DFT results

Crystal, Case, Method, Remark, "Isotropic hyperfine coupling constant A_iso of the 67Zn nucleus with the most spin density, charge state +1 [MHz]"
O-vacancy defect close to the Al2O3 (amorphous)/ZnO(11-20) heterointerface, "0.6 Å into the ZnO from interface 2, at a site bonded to 1 Al + 3 Zn", DFT-HSE06, one site in one model; this method missed its lab check, 281.8